First-principles data

## Au1 Li3 Pt2 in P4/mmm, at 3 GPa
PBEsol results
V/N: 13.3 Å³/atom

## Rh2 Ti1 Zn1 in Fm-3m
AM05 results
V/N: 13.6 Å³/atom